Task: estimate the r²SCAN result for Y2Au4GaAl3 [P-4m2, tetragonal].
Answer: resistivity times mean free path along worst axis 19.9 ×10⁻¹⁶ Ω m²

Q: What does HSE06 give for Sr2BiInS5 [Cmc2_1, orthorhombic]?
A: The computed band gap is 2.31 eV.

Task: estimate the GW (G0W0@HSE06) result for Si2Se [Cmcm].
Answer: computed least direct gap 1.04 eV, quasiparticle weight at valence top 0.79 and quasiparticle weight at conduction bottom 0.80

Q: What does r²SCAN+U give for LiSr3MoO6 [C2/c, monoclinic]?
A: The elastic constant (C44) is 46.8 GPa, the elastic constant (C55) is 63.4 GPa, the elastic constant (C66) is 46.8 GPa, the elastic constant (C15) is 2.9 GPa, the elastic constant (C25) is -16.7 GPa and the elastic constant (C35) is -3.7 GPa.